rev-vdW-DF2 gives the band of the rock of CH3 bonded to Si (the 3rd highest in wavenumber of 3 such; one mode per cell) at the reacting site after the step Hf-O-H* + SiMe3(NMe2) → Hf-O-SiMe3* + HNMe2 (earlier: HfCl4 binds at O-H and loses Cl as HCl, then H2O replaces the grafted group's Cl with OH, releasing HCl (three times)) on (101) surface of α-cristobalite SiO₂ with 4.9 Q³ silanols/nm² (supercell cross-section 1.6 nm²) (remark: such values missed their lab check in r2SCAN+rVV10; another conformer than in r2SCAN+rVV10; the product may have lower forms) a harmonic wavenumber of 658 cm-1.